## TiS (titanium monosulphide) (space group P6_3/mmc), (11-20) surface plane, d_slab = 4.8 Å
MACE-MPA-0 (machine-learned potential) results
surface energy: 1.11 J/m²